Compound	Space group	Case	Functional	Defect formation enthalpy ΔHf [eV]
cesium tin oxide Cs2Sn2O3	#166	neutral Cs monovacancy (VCs) (site 1 of 2), 28-atom cell, from the pure elements	DFT-PBEsol	2.72